crystal; symmetry; case; method; remark; result
CuTi3; P4/mmm, no. 123; neutral titanium vacancy (next to 4 Cu and 8 Ti), supercell size: 32 atoms; hybrid DFT (HSE06); doubtful: the average over energy may be far from the value at the Fermi level itself, and can even change the other way; DOS within ~0.4 eV of E_F 0.665 states/eV per atom
Ga3Rh4Sc; Pmmm, no. 47; neutral rhodium antisite on the gallium site (next to 4 Ga, 8 Rh and 2 Sc), supercell size: 32 atoms; hybrid DFT (HSE06); -; DOS within ~0.4 eV of E_F 0.283 states/eV per atom
AsS (arsenic monosulfide); C2/m, no. 12; -; HSE06+D3(BJ); -; DOS within ~0.4 eV of E_F 0.017 states/eV per atom
RuIr3; P63/mmc; -; MS0; -; DOS within ~0.4 eV of E_F 1.066 states/eV per atom
wurtz-kesterite FeAg2SiS4; -; bismuth substitutional on silicon, substituted fraction x = 1/4; DFT (PBEsol); -; "DOS within ~0.4 eV of E_F 0.370 states/eV per atom; spin polarization P close to the Fermi level -62.87 %; total spin magnetic moment of the cell 16.99 Bohr magnetons; maximum spin magnetic moment on a single atom 3.137 Bohr magnetons"
Pd6TaCa; P4/mmm, no. 123; copper substitutional on palladium (next to 4 Ca and 8 Pd), substituted fraction x = 1/24; hybrid DFT (HSE06); doubtful; DOS within ~0.4 eV of E_F 0.145 states/eV per atom
IrTi2Ge2; C2/m, no. 12; antimony substitutional on germanium (4-fold site), substituted fraction x = 1/12; hybrid DFT (HSE06); -; DOS within ~0.4 eV of E_F 0.415 states/eV per atom
Sc3Ti3FeBi2; P-62m; -; TPSS; -; "DOS within ~0.4 eV of E_F 1.003 states/eV per atom; spin polarization P close to the Fermi level 5.54 %; maximum spin magnetic moment on a single atom 1.363 Bohr magnetons"
Mn2La2CGe2; C2/m, no. 12; neutral manganese antisite on the germanium site, supercell size: 28 atoms; DFT (PBEsol); doubtful; "DOS within ~0.4 eV of E_F 0.799 states/eV per atom; spin polarization P close to the Fermi level -0.34 %; total spin magnetic moment of the cell 0.714 Bohr magnetons; maximum spin magnetic moment on a single atom 1.471 Bohr magnetons"
AgIrMoW; Pmm2, no. 25; neutral tungsten antisite on the silver site (next to 4 Ag, 6 Mo and 2 W), supercell size: 32 atoms; HISS; -; DOS within ~0.4 eV of E_F 0.535 states/eV per atom
Hf8CN5; Cm, no. 8; neutral oxygen interstitial, supercell size: 28 atoms; hybrid DFT (HSE06); -; DOS within ~0.4 eV of E_F 0.334 states/eV per atom
Sc2YO4; Cmcm, no. 63; -; hybrid DFT (HSE06); -; DOS within ~0.4 eV of E_F 0.121 states/eV per atom
Pd20Te7; R-3; I substituting for Te (12-fold site), 1 in 14; DFT (PBEsol); -; DOS within ~0.4 eV of E_F 0.451 states/eV per atom
Cu4SnSiTe6; Cm; -; N12; -; DOS within ~0.4 eV of E_F 0.191 states/eV per atom
YSb4Te7; P-3m1, no. 164; -; rVV10; -; DOS within ~0.4 eV of E_F 0.430 states/eV per atom
Sn3TaS8; P2/m, no. 10; neutral sulfur vacancy (site 2 of 4), supercell size: 24 atoms; rVV10; -; DOS within ~0.4 eV of E_F 0.233 states/eV per atom
HfNb4C3; P63/mmc; -; DFT-LDA; -; DOS within ~0.4 eV of E_F 0.555 states/eV per atom
AlPd3; Pm-3m, no. 221; -; WC; -; DOS within ~0.4 eV of E_F 0.714 states/eV per atom
Nb4Ba3O12; Im-3m, no. 229; -; DFT-LDA; doubtful: the k-mesh, or the interpolation on it, may be too coarse; DOS within ~0.4 eV of E_F 0.171 states/eV per atom
AlAgZr; P63/mmc, no. 194; -; DFT (PBEsol); -; DOS within ~0.4 eV of E_F 0.725 states/eV per atom
WP2 (tungsten diphosphide); Cmc21, no. 36; aluminum substitutional on tungsten, doped with 8.33% aluminum; DFT (PBEsol); -; DOS within ~0.4 eV of E_F 0.220 states/eV per atom
InZr4N; P2/m, no. 10; neutral zirconium interstitial, supercell size: 24 atoms; DFT (PBEsol); doubtful: the average over energy may be far from the value at the Fermi level itself, and can even change the other way; DOS within ~0.4 eV of E_F 0.755 states/eV per atom
TaAu4; C2/m; -; DFT (r2SCAN); -; DOS within ~0.4 eV of E_F 0.608 states/eV per atom
Ga2AlFe9; P-3m1, no. 164; -; DFT (r2SCAN); -; "DOS within ~0.4 eV of E_F 0.458 states/eV per atom; spin polarization P close to the Fermi level -45.74 %; VRH shear modulus G 52.01 GPa; isotropic Young's modulus in the Voigt–Reuss–Hill (VRH) scheme 141.6 GPa; maximum spin magnetic moment on a single atom 2.583 Bohr magnetons; mixing enthalpy with respect to Pm-3m Fe3Ga and Pm-3m Fe3Al 1.403 meV per atom"